DFT results

| Formula | Space group | Method | Remark | Mixing energy relative to SnGeSi$_8$ and SnGeC$_8$ in the Cm structure [meV per atom] |
|---|---|---|---|---|
| SnGeSiC7 | Cm | rMS-RPBEl | doubtful: it includes the strain energy of another functional's geometry | -111.9 |